Simulation summary

| crystal | space group | system | method | remark | result | measured |
|---|---|---|---|---|---|---|
| Zr$_3$Ti$_2$Ag(110) surface | P4/mmm | 4.3-Å-thick slab | DFT-r2SCAN | - | WF 3.87 eV | - |
| D019 Fe$_3$Ga | - | Cu$_\text{Fe}$, 1 in every 18 substituted | DFT-HSE06 | - | near-Fermi-level density of states (DOS, window half-width ≈ 0.4 eV) 0.349 states/eV per atom; DOS spin polarization near E$_F$ -37.61 %; net μ$_{spin}$ per cell 45.85 Bohr magnetons; maximum site-projected spin moment 2.941 Bohr magnetons | - |
| Fe$_5$Mn$_2$Ni$_5$ | C2/m | - | PET-OMat-S (machine-learned potential) | - | VRH shear modulus G 85.62 GPa; Young's modulus E in the Hill approximation 200.7 GPa; ω$_{max}$(Γ) of the simulation cell 272.6 cm-1; Voigt-Reuss-Hill Poisson ratio ν$_{VRH}$ 0.172; polycrystalline longitudinal elastic wave velocity v$_l$ 5.072 km/s; polycrystalline transverse sound velocity 3.191 km/s | - |
| NaLiMnI3Br | P1 | - | DFT-HSE06 | - | ΔE$_f$ -1.32 eV per atom | - |
| NbS$_2$F$_2$ | P$\bar{1}$ | - | DFT (LDA) | doubtful | electron effective mass 2.33 m_e | - |
| NaMg2AlS4 | I-42m | Si substituting for Al, 1 in 8 | DFT-PBEsol | - | substitution energy 2.95 eV | - |
| arsenic(III) oxide (As$_2$O$_3$) | P2$_1$ | atomically thin sheet, 1L | r2SCAN+D3(BJ)-ATM | - | theoretical direct gap E$_g$,dir 4.374 eV | bulk As2O3 (monoclinic, P21/c): band gap 4.0 eV |
| TaNb2ReS8 | Imm2, No. 44 | neutral Re antisite on the S site (site 2 of 4), 24-atom simulation cell | BEEF-vdW | - | near-Fermi-level density of states (DOS, window half-width ≈ 0.4 eV) 0.364 states/eV per atom | - |